First-principles data

rhombohedral C₂K₂MgO₆ (R-3m) was studied in r2SCAN0, where its calculated E_g^dir equals 7.56 eV.
Within rev-vdW-DF2, monoclinic InRbS₂ (C2/c) is found to have an E_f of -1.01 eV atom⁻¹.